Calculated properties

Formula & Space group & Case & Theory & Remark & Result \\
\hline
SrHgO2 & R-3m & holes & r²SCAN + SOC & - & thermopower S with 1e+18 carriers/cm³ at 600 K 737 uV/K; thermopower S with 1e+19 carriers/cm³ at 600 K 540 uV/K; thermopower S with 1e+20 carriers/cm³ at 600 K 349 uV/K; thermopower S with 1e+21 carriers/cm³ at 600 K 194 uV/K \\
C4H12N12Na2O6 & C2/m & holes & r²SCAN + SOC & The holes are so heavy that they may hop rather than move in bands, which the calculation assumes & thermopower S with 1e+18 carriers/cm³ at 600 K 730 uV/K; thermopower S with 1e+19 carriers/cm³ at 600 K 531 uV/K; thermopower S with 1e+20 carriers/cm³ at 600 K 332 uV/K; thermopower S with 1e+21 carriers/cm³ at 600 K 121 uV/K \\
MgAl2O4 & Cmcm & electrons & HSE06 + SOC & - & thermopower S with 1e+18 carriers/cm³ at 600 K -457 uV/K; thermopower S with 1e+19 carriers/cm³ at 600 K -262 uV/K; thermopower S with 1e+20 carriers/cm³ at 600 K -99 uV/K \\
NbTaCaO$_6$ & P$\bar{3}$1c & valence-band holes & r²SCAN + SOC & - & thermopower S with 1e+18 carriers/cm³ at 600 K 825 uV/K; thermopower S with 1e+19 carriers/cm³ at 600 K 626 uV/K; thermopower S with 1e+20 carriers/cm³ at 600 K 428 uV/K; thermopower S with 1e+21 carriers/cm³ at 600 K 232 uV/K \\
Ta$_2$CaBa$_3$O$_9$ & P$\bar{3}$m1 & mobile electrons & HSE06 + SOC & - & thermopower S with 1e+18 carriers/cm³ at 600 K -623 uV/K; thermopower S with 1e+19 carriers/cm³ at 600 K -428 uV/K; thermopower S with 1e+20 carriers/cm³ at 600 K -253 uV/K; thermopower S with 1e+21 carriers/cm³ at 600 K -124 uV/K \\
ZnLaPO & P4/nmm & valence-band holes & HSE06 + SOC & - & thermopower S with 1e+18 carriers/cm³ at 600 K 644 uV/K; thermopower S with 1e+19 carriers/cm³ at 600 K 446 uV/K; thermopower S with 1e+20 carriers/cm³ at 600 K 254 uV/K; thermopower S with 1e+21 carriers/cm³ at 600 K 82 uV/K \\
sodalite-type Al$_6$Ca$_4$O$_{12}$Te & - & mobile electrons & r²SCAN + SOC & - & thermopower S with 1e+18 carriers/cm³ at 600 K -465 uV/K; thermopower S with 1e+19 carriers/cm³ at 600 K -270 uV/K; thermopower S with 1e+20 carriers/cm³ at 600 K -104 uV/K \\
ErHCl & R$\bar{3}$m & mobile electrons & r²SCAN + SOC & The undoped crystal's own electrons and holes change the coefficient by 10 μV/K or more up to 10²¹ per cm³ at 300 K, up to 10²¹ at 600 K and up to 10²¹ at 900 K, and the second set's often at heavier doping and lower temperature too. Those values hang on the overlap, and on giving electrons and holes the same relaxation time. r2SCAN can close a real gap. In the DFT code and without spin-orbit coupling, HSE06 gives these bands no gap & thermopower S with 1e+18 carriers/cm³ at 600 K -33 uV/K; thermopower S with 1e+19 carriers/cm³ at 600 K -33 uV/K; thermopower S with 1e+20 carriers/cm³ at 600 K -35 uV/K; thermopower S with 1e+21 carriers/cm³ at 600 K -38 uV/K \\
Ba$_3$B$_2$O$_6$ & R$\bar{3}$c & mobile electrons & HSE06 + SOC & - & thermopower S with 1e+18 carriers/cm³ at 600 K -528 uV/K; thermopower S with 1e+19 carriers/cm³ at 600 K -336 uV/K; thermopower S with 1e+20 carriers/cm³ at 600 K -187 uV/K; thermopower S with 1e+21 carriers/cm³ at 600 K -119 uV/K \\
CTAS (TaAl$_3$Ca$_3$Si$_2$O$_{14}$) & - & valence-band holes & r²SCAN + SOC & The holes are so heavy that they may hop rather than move in bands, which the calculation assumes & thermopower S with 1e+18 carriers/cm³ at 600 K 816 uV/K; thermopower S with 1e+19 carriers/cm³ at 600 K 618 uV/K; thermopower S with 1e+20 carriers/cm³ at 600 K 420 uV/K; thermopower S with 1e+21 carriers/cm³ at 600 K 222 uV/K \\
monoclinic As2CuO7Sc & C2, #5 & hole-type charge carriers & r²SCAN + SOC & The undoped crystal's own electrons and holes change the coefficient by 10 μV/K or more up to 10¹⁹ per cm³ at 600 K and up to 10²⁰ at 900 K, and the second set's often at heavier doping and lower temperature too. Those values, of which some even have their sign reversed, hang on the gap, and on giving electrons and holes the same relaxation time. r2SCAN usually makes a gap too narrow. HSE06 gives these bands a gap of 2.11 eV; The holes are so heavy that they may hop rather than move in bands, which the calculation assumes & thermopower S with 1e+18 carriers/cm³ at 600 K -366 uV/K; thermopower S with 1e+19 carriers/cm³ at 600 K 392 uV/K; thermopower S with 1e+20 carriers/cm³ at 600 K 400 uV/K; thermopower S with 1e+21 carriers/cm³ at 600 K 202 uV/K \\
BaCuScTe3 & Cmcm & holes & r²SCAN + SOC & The undoped crystal's own electrons and holes change the coefficient by 10 μV/K or more up to 10¹⁹ per cm³ at 600 K and up to 10¹⁹ at 900 K, and the second set's often at heavier doping and lower temperature too. Those values hang on the gap, and on giving electrons and holes the same relaxation time. r2SCAN usually makes a gap too narrow. HSE06 gives these bands a gap of 0.60 eV & thermopower S with 1e+18 carriers/cm³ at 600 K 120 uV/K; thermopower S with 1e+19 carriers/cm³ at 600 K 244 uV/K; thermopower S with 1e+20 carriers/cm³ at 600 K 130 uV/K; thermopower S with 1e+21 carriers/cm³ at 600 K 40 uV/K \\
1:2 ordered perovskite Nb$_2$MgBa$_3$O$_9$ & - & valence-band holes & HSE06 + SOC & - & thermopower S with 1e+18 carriers/cm³ at 600 K 805 uV/K; thermopower S with 1e+19 carriers/cm³ at 600 K 607 uV/K; thermopower S with 1e+20 carriers/cm³ at 600 K 409 uV/K; thermopower S with 1e+21 carriers/cm³ at 600 K 211 uV/K \\
GaGeSe & R$\bar{3}$m & valence-band holes & HSE06 + SOC & - & thermopower S with 1e+18 carriers/cm³ at 600 K 537 uV/K; thermopower S with 1e+19 carriers/cm³ at 600 K 341 uV/K; thermopower S with 1e+20 carriers/cm³ at 600 K 161 uV/K; thermopower S with 1e+21 carriers/cm³ at 600 K 56 uV/K \\
xenotime TbPO$_4$ & - & valence-band holes & r²SCAN + SOC & - & thermopower S with 1e+18 carriers/cm³ at 600 K 817 uV/K; thermopower S with 1e+19 carriers/cm³ at 600 K 619 uV/K; thermopower S with 1e+20 carriers/cm³ at 600 K 423 uV/K; thermopower S with 1e+21 carriers/cm³ at 600 K 240 uV/K \\
Rb5InPb8 & R-3m & electrons & HSE06 + SOC & - & thermopower S with 1e+18 carriers/cm³ at 600 K -267 uV/K; thermopower S with 1e+19 carriers/cm³ at 600 K -414 uV/K; thermopower S with 1e+20 carriers/cm³ at 600 K -237 uV/K; thermopower S with 1e+21 carriers/cm³ at 600 K -56 uV/K \\